Calculated properties

BaSr2CaS4 (Cmmm)
functional: CAM-B3LYP
ΔH_mix relative to BaSr₃S₄ (Cmmm) and BaCa₃S₄ (Cmmm): -4.618 meV/atom